Calculations on an O atom (bonded to 1 In, 2 Ga and 1 Zn at 1.86 to 2.29 Å) in underdense amorphous InGaZnO$_4$ of density 5.53 g/cm³ (defect-free, quenched sample 4) with HSE06 on r2SCAN geometries (remark: such values missed their lab check; a learned potential made the glass) yield a quadrupole coupling C_Q of ¹⁷O of -1.76 MHz.
Calculations on an O atom (bonded to 1 In, 1 Ga and 1 Zn; 2.92 Å from the defect) at interstitial H (charge +1; as a hydroxyl; nearest metals Zn at 2.3 Å, Zn at 2.4 Å, In at 2.7 Å, In at 2.8 Å and Ga at 2.9 Å) in amorphous In-Ga-Zn-O (In:Ga:Zn = 4:2:3) with HSE06 on r2SCAN geometries (remark: such values missed their lab check; a learned potential made the glass; the structure isn't a minimum in HSE06; includes a lasting rearrangement of the glass) yield a quadrupole coupling C_Q of ¹⁷O of 5.55 MHz.
With LAK on r2SCAN geometries, we obtain for an O atom (bonded to 1 In and 2 Ga at 1.81 to 2.23 Å) in amorphous In-Ga-Zn-O (In:Ga:Zn = 2:2:1) (defect-free, quenched sample 8) (remark: such values missed their lab check; a learned potential made the glass) a quadrupole coupling C_Q of ¹⁷O of -4.69 MHz.
Calculations on an O atom (bonded to 1 In and 2 Ga; 1.95 Å from the defect) at interstitial H (charge +1; as a hydroxyl; nearest metals Zn at 2.3 Å, Ga at 2.5 Å, In at 2.7 Å, Zn at 2.8 Å and Ga at 3.0 Å) in amorphous In-Ga-Zn oxide (In:Ga:Zn = 1:2:1) with r2SCAN meta-GGA (remark: such values missed their lab check; a learned potential made the glass; includes a lasting rearrangement of the glass) yield a quadrupole coupling C_Q of ¹⁷O of 4.29 MHz and a field-gradient asymmetry η of 0.72.
With HSE06 on r2SCAN geometries, we obtain for an O atom (bonded to 1 In and 3 Zn; 2.40 Å from the defect) at interstitial H (charge -1; as H on metal; nearest metals Zn at 1.6 Å, Zn at 1.9 Å, Zn at 2.1 Å, Zn at 2.3 Å and Zn at 3.0 Å) in amorphous In-Ga-Zn-O (In:Ga:Zn = 2:1:3) (remark: such values missed their lab check; a learned potential made the glass; usually not the lowest form at this charge) a quadrupole coupling C_Q of ¹⁷O of -2.80 MHz.
Calculations on an O atom (neighbours Zn at 1.89 Å (which has 4 O), Zn at 1.99 Å (5 O), In at 2.15 Å (5 O), In at 2.39 Å (4 O); 3.57 Å from the defect) at an O vacancy (charge 0; the missing O was bonded to 2 In and 1 Ga; nearest metals In at 1.7 Å, In at 1.9 Å, Ga at 2.3 Å, In at 3.3 Å and In at 3.7 Å) in amorphous In-Ga-Zn-O (In:Ga:Zn = 3:1:2) with LAK on r2SCAN geometries (remark: such values missed their lab check; a learned potential made the glass; it may ionize in a larger cell) yield a quadrupole coupling C_Q of ¹⁷O of 1.85 MHz and a field-gradient asymmetry η of 0.82.
Calculations on an O atom (bonded to 2 Ga and 2 Zn; to 2 Ga and 1 Zn without the defect; 3.46 Å from the defect) at interstitial H (charge -1; as H on metal; nearest metals Ga at 1.6 Å, Ga at 2.4 Å, Zn at 2.4 Å, Ga at 2.8 Å and Zn at 2.9 Å) in amorphous In-Ga-Zn oxide (In:Ga:Zn = 1:3:2) with HSE06 on r2SCAN geometries (remark: such values missed their lab check; a learned potential made the glass; usually not the lowest form at this charge; includes a lasting rearrangement of the glass) yield a quadrupole coupling C_Q of ¹⁷O of -3.59 MHz.
Calculations on an O atom (neighbours In at 2.17 Å (which has 6 O), In at 2.20 Å (3 O), In at 2.23 Å (6 O), In at 2.34 Å (6 O); 3.5 Å from the defect) at an O vacancy (charge 0; the missing O was bonded to 3 In; nearest metals In at 1.7 Å, In at 1.8 Å, In at 2.8 Å, In at 3.3 Å and In at 3.7 Å) in amorphous ternary oxide containing indium and zinc in a mole ratio of 2 to 1 with r2SCAN meta-GGA (remark: such values missed their lab check; a learned potential made the glass) yield a quadrupole coupling C_Q of ¹⁷O of -2.61 MHz and a field-gradient asymmetry η of 0.78.
With HSE06 on r2SCAN geometries, we obtain for an O atom (bonded to 1 In, 1 Ga and 1 Zn at 1.82 to 2.14 Å) in amorphous In-Ga-Zn-O (In:Ga:Zn = 2:1:1) (defect-free, quenched sample 5) (remark: such values missed their lab check; a learned potential made the glass) a quadrupole coupling C_Q of ¹⁷O of 4.61 MHz.
Calculations on an O atom (bonded to 1 Ga and 2 Zn; 2.84 Å from the defect) at interstitial H (charge -1; as H on metal; nearest metals Zn at 1.6 Å, Ga at 2.4 Å, Zn at 2.8 Å, Zn at 2.9 Å and Zn at 3.0 Å) in amorphous In-Ga-Zn oxide (In:Ga:Zn = 1:3:6) with HSE06 on r2SCAN geometries (remark: such values missed their lab check; a learned potential made the glass; usually not the lowest form at this charge) yield a quadrupole coupling C_Q of ¹⁷O of 4.90 MHz.